## bare AlN(10-10), Si atom (bonded to 3 Cl and Si; one of 2 alike) of intact adsorbed Si2Cl6, coverage 1.08 per nm²
r2SCAN on r2SCAN+rVV10 geometries results
remark: at best metastable, as a reacted form is lower
ground-state q_Bader(Si): 2.19 e

## clean InAs(110), surface In atom (bonded to 3 As, and to Cl of the adsorbate; 0.3 Å below the adsorbate-free surface's top heavy atom) beside the adsorbed product of the step TiCl4 → TiCl3* + Cl*, at a coverage of 0.64/nm²
PBEsol ΔSCF on r2SCAN+rVV10 geometries results
remark: its lab check passed, but had no case like this; the product may have lower forms
In 3d5/2 CLS relative to the substrate component: 0.09 eV

## bare tetragonal SrTiO3(001), TiO2-ended, etch step *OH + *OH → *O + H2O(g) (H2O forming from OH and a neighbouring OH; once the site has reacted with 2 HCl), 1.21 nm² cell
RPBE//r2SCAN+rVV10 results
remark: not checked against measurements; other bonds change too; the initial surface may have a lower form
energy change of the step to separated products, at the best site found: 0.75 eV

## 4H-silicon carbide, O–C complex (O_i–C_i), spin magnetic moments of 0 and 1 μB in charge states +2 and +1, respectively
DD-r2SCAN results
configuration coordinate displacement ΔQ for the +2/+1 transition: 0.73 amu^½ Å
max. atomic displacement, +2/+1: 0.08 Å

## Co(iPr-amd)2 adsorbed on Co/Si-terminated CoSi(100) precovered with 20.5 Co per nm², 1.56 nm² cell, iPr-amd: N,N'-diisopropylacetamidinate
RPBE//rev-vdW-DF2 results
remark: the same calculation in rev-vdW-DF2 missed its lab check on clean surfaces; may include the slab's own magnetism; close to its periodic image, so may depend on the cell's size; may be bound too weakly, as this method favours another spin
ΔE_ads relative to the clean surface (positive = weaker adsorption): -0.23 eV

## amorphous In-Ga-Zn-O (In:Ga:Zn = 5:1:3), O atom (bonded to 1 Ga and 2 Zn at 1.82 to 2.10 Å), sample 5, generated by quenching, no defect introduced
HSE06 on r2SCAN geometries results
remark: such values missed their lab check; a learned potential made the glass
nuclear quadrupole coupling constant C_Q of ¹⁷O: 2.36 MHz

## bare InP(110), etch step *PH2 + *PH → *P + PH3(g) (PH3 forming from PH2 and a neighbouring PH; once the site has reacted with 3 HCl), 1.47 nm² cell
rev-vdW-DF2//r2SCAN+rVV10 results
remark: not checked against measurements; the initial surface may have a lower form; the reference surface relaxed to a lower form
energy change of reaction through to fully separated products: 1.19 eV
reaction energy with the products still adsorbed: 0.17 eV

## gaseous LaH, name: lanthanum monohydride
binary-encounter-Bethe (BEB) theory on G0W0 levels//ωB97X-D3(BJ) results
remark: not checked against measurements; spin-contaminated
total electron impact ionisation cross-section at 50 eV: 9.53 Å²
total electron impact ionisation cross-section at 70 eV: 8.87 Å²
total electron impact ionisation cross-section at 100 eV: 7.81 Å²
total electron impact ionisation cross-section at 200 eV: 5.46 Å²
total electron impact ionisation cross-section at 500 eV: 2.93 Å²
total electron impact ionisation cross-section at 1000 eV: 1.72 Å²

## bimolecular metathesis of gaseous SiH2(CH3)(N(CH3)2) and Al(CH3)3 to gaseous SiH(CH3)2(N(CH3)2) and AlH(CH3)2
r2SCAN-D4//ωB97X-D3(BJ) results
remark: not checked against measurements
ΔH‡(298 K) relative to separated reactants on the singlet surface: 37.4 kJ mol⁻¹

## protonolysis channel of the gas-phase PtF6 + HN(CH3)2 reaction leading to Pt(N(CH3)2)F5 + HF
ωB97M-V//ωB97X-D3(BJ) results
remark: this method missed its lab check on activation energies; spin-contaminated; strong spin-orbit coupling is left out
ΔH‡(298 K) relative to separated reactants on the singlet surface: -135.8 kJ mol⁻¹

## otherwise H-covered Si(110), loss peak (mostly the antisymmetric deformation of CH3 bonded to Ge) in the infrared difference spectrum (after less before, reacting groups only, field normal to the surface, 20 cm-1 line width) of the step CH3* + H* → CH4(g) (at two bonded surface atoms (Ge-CH3 and Ge-H)), 1.3 nm² cell
r2SCAN+rVV10 results
remark: the product may have lower forms
ν̃_harm: 1437 1/cm

## InGaZnO4 (R3m) with Hf on 4% of the In sites (4.9×10²⁰ cm⁻³), crystal with Ga and Zn in separate layers, periodic array of neutral dopants, at the undoped r2SCAN lattice, site symmetry 3m, no spin-orbit coupling
LAK on r2SCAN geometries results
remark: not checked against measurements; another form is close in energy, and other methods may prefer it
scattering potential of the dopant for conduction electrons (product of cell volume and r.m.s. matrix element, wave vector change 0.50 Å⁻¹, 0.80 eV from the band edge): 14 eV Å³

## amorphous In-Ga-Zn-O (In:Ga:Zn = 3:2:1), In atom (neighbours O at 2.12, 2.12, 2.14, 2.18 and 2.19 Å; nearest metal In at 3.10 Å; 3.3 Å from the defect) at interstitial H (charge +1; as a hydroxyl; nearest metals In at 2.4 Å, In at 2.6 Å, Ga at 3.0 Å, In at 3.1 Å and In at 3.3 Å)
LAK on r2SCAN geometries results
remark: such values missed their lab check, which had only other elements; a learned potential made the glass
¹¹⁵In C_Q: 262 MHz
quadrupolar asymmetry: 0.02

## near-interface Si dangling bond (three N neighbours) with an extra Br, Si3N4 on polar-face GaN, N-face (000-1) GaN/a-Si3N4 interface 2, 1.0 Å into the Si3N4
HISS results
remark: one site in one model; the site was built around H, so may be tight; a lower structure may be missing; the passivant doesn't stay bonded at the defect; the defect moves or rebonds away from this site; a nearby site is lower; a lower state of another sort isn't counted; its rebonding leaves an atom further out short of a bond; not checked against measurements
energy cost of removing the bound Br as a free atom with the Fermi energy at the valence band edge Ev of GaN: 2.82 eV

## a-InGaZnO4 terminated by OH at an areal density of 6.9 nm⁻², band of the O-H stretch of hydrogen-bonded OH bonded to Ga and In (one mode per cell) at the reacting site after the step O-MoO2Cl* + H2O → O-MoO2(OH)* + HCl (earlier: MoO2Cl2 binds at O-H and loses Cl as HCl), supercell cross-section 1.2 nm²
r2SCAN+rVV10 results
remark: one small patch, and a learned potential made the glass; the product may have lower forms
mean internuclear distance r of the bonds taking part in the stretch: 0.972 Å
longitudinal interatomic force constant (Cartesian IFC) of the bond: 44.8 eV/Å²
hydrogen-to-oxygen distance in the hydrogen bond: 2.03 Å

## thermal ALD of NiSi on Ni/Si-terminated NiSi(010) (axes b < a < c) from Ni(dmap)2, then SiH4, then H2, doses: 10 Pa for 2 s then 100 Pa for 10 s then 100 Pa for 10 s, with 5 s purges, dmap: 1-dimethylamino-2-propoxide
a mean-field microkinetic model on r2SCAN+rVV10//rev-vdW-DF2 (worse than guessing on published processes) results
remark: this model missed its lab check; growth from the precursor alone may be false; the precursor already loosens a ligand as it lands; the model has no sink for the precursor's carbon, so any that stays limits growth; saturation is unsure, as dense layers rebuild the surface; unlimited, CVD-like growth from an endless supply of gas, off the film's composition, with solid SiO2 favoured; the amount may depend on the film's assumed reach
net Ni GPC at 100 °C: 30 atoms/nm²
net Si GPC at 100 °C: 60 atoms/nm²

## α-cristobalite SiO2(101) surface with 4.9 single silanol groups/nm², reaction O-W(NtBu)2(NMe2)* + N2H4 → O-W(NtBu)2(NHNH2)* + HNMe2 (co-reactant's ligand exchange; following O-H* + W(NtBu)2(NMe2)2 → O-W(NtBu)2(NMe2)* + HNMe2; the grafted W is bonded to one O of the surface), slab area 1.63 nm² per cell
r2SCAN+rVV10 results
remark: not checked against measurements
reactant Ead (negative for exothermic adsorption): -0.84 eV
reaction energy with reactants and products at infinite separation: 0.12 eV
energy of the separated products relative to the separated reactants for the best site identified: -0.13 eV
E(adsorbed products before desorption) − E(separated reactants): -0.62 eV
volatile by-product desorption energy: 0.74 eV

## cubic yttria, N–Hf complex (N_O–Hf_Y), charge -1, spin 1/2, on the Y site with 6 O at a mean 2.28 Å, about C1 symmetry, nucleus: Y with 6 O at 2.25 to 2.38 Å, 3.8 Å from the atom with the most spin
DD-PBE0 on HSE06 geometries results
remark: hardly checked against measurements for such a metal; the orbital term is left out, and may be large; the isotropic part lacks core polarization
⁸⁹Y isotropic hyperfine coupling constant: -22.3 MHz
⁸⁹Y uniaxial hyperfine constant (A∥ − a_iso)/2: -2.66 MHz

## a free-standing (001) film of 6 cation layers cut from polar orthorhombic (Pca21) ZrO2, polar axis c, 1×2 cell, with 2 × (OH⁻ added on the positive face and H⁺ added on the negative face), doped with 1 Hf for Zr per 53 Å² cell, dopants in the outermost cation layer at the polarization's negative face
r2SCAN+rVV10 results
remark: not checked against measurements
mean bond-vector displacement upon doping in cation plane 1, counted from the positive polarization face: 0.00 Å
mean bond-vector displacement upon doping in cation plane 2, counted from the positive polarization face: 0.00 Å
mean bond-vector displacement upon doping in cation plane 3, counted from the positive polarization face: 0.00 Å
mean bond-vector displacement upon doping in cation plane 4, counted from the positive polarization face: 0.00 Å
mean bond-vector displacement upon doping in cation plane 5, counted from the positive polarization face: 0.01 Å
mean bond-vector displacement upon doping in cation plane 6, counted from the positive polarization face: 0.03 Å

## Ru(EtCp)2 adsorbed on Al-terminated RuAl(100) precovered with 22.3 Ru per nm², 1.61 nm² cell
RPBE//rev-vdW-DF2 results
remark: the same calculation in rev-vdW-DF2 missed its lab check on clean surfaces; an adsorbate's ring lies on the surface, and has nearly left its metal; it may split as it lands; the search may have missed a lower arrangement of the layer
E_ads (negative if bound): -2.03 eV

## TaI2(a) → TaI(a) + I(a) on Al-terminated Al3Ta(110) predosed to a coverage of 9.3 C atoms/nm², cell cross-section 1.4 nm^2
harmonic transition-state theory on optB88-vdW//rev-vdW-DF2 results
remark: the same calculation in rev-vdW-DF2 missed its lab check on clean surfaces' barriers; the surface itself rearranges; the layer rearranges into a lower form than its reference; a pose with a barely broken bond is lower; an adsorbed state may be short-lived; the layer has a lower arrangement that the search missed; counts from the reactant's rearranged layer; the top may be too high, as its layer is in a higher form than the reactant's; the search may have missed a lower arrangement of the layer; may include a further rebuilding of the surface
log10 of the forward rate coefficient in s⁻¹ at 200 °C: 6.9
log10 of the forward rate coefficient in s⁻¹ at 300 °C: 7.8
log10 of the forward rate coefficient in s⁻¹ at 400 °C: 8.4

## amorphous In-Ga-Zn-O (In:Ga:Zn = 1:3:6), O atom (bonded to 1 Ga and 3 Zn at 1.87 to 2.11 Å), sample 7, generated by quenching, no defect introduced
HSE06 on r2SCAN geometries results
remark: such values missed their lab check; a learned potential made the glass
nuclear quadrupole coupling constant C_Q of ¹⁷O: 2.79 MHz

## gaseous ZnMe(NHMe), name: methyl(methylamido)zinc
G0W0@ωB97X-D3(BJ)//ωB97X-D3(BJ) results
remark: not checked against measurements
ionisation energy of occupied level 8, counted from the highest, degenerate levels grouped: 16.7 eV
ionisation energy of occupied level 9, counted from the highest, degenerate levels grouped: 17.0 eV
ionisation energy of occupied level 10, counted from the highest, degenerate levels grouped: 21.2 eV
ionisation energy of occupied level 11, counted from the highest, degenerate levels grouped: 21.9 eV
ionisation energy of occupied level 12, counted from the highest, degenerate levels grouped: 26.3 eV

## Si0.5Ge0.5(100)-(2×1), with one H on each dimer atom, etch step (*Ge)2(*GeH)Si(OH) + H2O(g) → (*Ge)2Si(OH)2 + *GeH2 (H2O breaking the Si-Ge dimer bond), at the Si that starts bonded to O at 1.66, Ge at 2.39, Ge at 2.39 and Ge at 2.46 Å, whose 2.46 Å bond breaks, 1.22 nm² cell
HSE06-D3(BJ)//r2SCAN+rVV10 results
remark: not checked against measurements; one random arrangement of the alloy
initial-state adsorption energy Ead (negative for binding): -0.50 eV

## the reaction H2O2* → 2 OH* on Rh(111) precovered with 1.3 hfac per nm², 1.57 nm² cell, hfac: hexafluoroacetylacetonate
harmonic transition-state theory on optB88-vdW//rev-vdW-DF2 results
remark: the same calculation in rev-vdW-DF2 missed its lab check on clean surfaces' barriers; any barrier to entering the layer is left out; the saddle is mainly another motion than the bond's breaking
log10 of the reactive sticking coefficient at 300 °C, neglecting site blocking by the layer: 0.0

## gas-phase dissociative ionization e⁻ + LaCp2H → LaCpH⁺ + Cp + 2 e⁻
PBE0-D3(BJ)//ωB97X-D3(BJ) results
remark: not checked against measurements
thermodynamic threshold energy at 0 K: 9.19 eV

## gaseous SeCl(NMe2), name: chloro(dimethylamido)selenium
binary-encounter-Bethe (BEB) theory on G0W0 levels//ωB97X-D3(BJ) results
remark: not checked against measurements
total electron impact ionisation cross-section at 10 eV: 0.291 Å²
total electron impact ionisation cross-section at 12 eV: 1.07 Å²
total electron impact ionisation cross-section at 15 eV: 2.99 Å²
total electron impact ionisation cross-section at 20 eV: 6.66 Å²
total electron impact ionisation cross-section at 30 eV: 11.7 Å²
total electron impact ionisation cross-section at 50 eV: 15.6 Å²

## free-standing h-BN monolayer with one N vacancy and one F atom on its surface, two-sided asymmetry of the relaxed defect, with one side defined as upper
RPBE-D3(0) on r2SCAN+rVV10 geometries results
remark: r2SCAN+rVV10 missed the one such barrier measured; partly strain, at r2SCAN+rVV10's lattice constant
relative energy ΔE at the permeation TS (vs. free atom): -2.51 eV
saddle-point energy for passage through the sheet, referenced to ½ F2: -1.54 eV
energy relative to an adatom on the pristine sheet, at the transition state for passing through: -0.72 eV

## a single Ta adatom on Mo(211)
transition-state theory on r2SCAN+rVV10 results
remark: this method missed its lab check on barriers; the slab's magnetism may be an artefact
single-path hopping rate in the second most favourable direction at 25 °C: 6.9e-36 s⁻¹
single-path hopping rate in the second most favourable direction at 100 °C: 2.4e-26 s⁻¹
single-path hopping rate in the second most favourable direction at 250 °C: 1.9e-15 s⁻¹
single-path hopping rate in the second most favourable direction at 400 °C: 2e-09 s⁻¹

## tungsten interstitial in hydrogenated silicon nitride glass (SiN:H), 20 at.% hydrogen, averaged over the lowest-energy site in each cell
r2SCAN+rVV10 on r2SCAN geometries results
remark: not checked against measurements; the glass is a bond-switching model; the guest binds to a flaw of the glass in some cells; inside a band
(+2/+4) thermodynamic transition level above the valence band edge: -0.06 eV

## cubic TaC (tantalum carbide) in Fm-3m, cubic, Pd impurity, rich limits from the elemental reference phases or the onset of spontaneous vacancy formation, neglecting secondary compound phases
optB86b-vdW on r2SCAN geometries results
remark: not checked against measurements
activation energy for interstitial diffusion at equilibrium under Ta-rich conditions, referenced to the most stable site: 7.43 eV
activation energy for interstitial diffusion at equilibrium under C-rich conditions, referenced to the most stable site: 7.44 eV

## beta-gallium(III) oxide in C2/m, monoclinic, vacancy–Hf complex (V_Ga–Hf_Ga), Ga sites: CN = 4 to O, d_avg = 1.84 Å, and CN = 4 to O, d_avg = 1.84 Å, M = 2 μB (q = 0), 1 μB (q = -1)
r2SCAN results
remark: it has rearranged away from the named sites; one charge is never the lowest (negative U); the host also self-traps holes; from an extrapolated curve; such barriers missed their lab check, and real ones can be far lower
classical hole-capture energy barrier from the crossing of the configuration-coordinate curves, initial charge -1: 0.00 eV
hole capture barrier from Marcus theory (initial charge state -1): 0.00 eV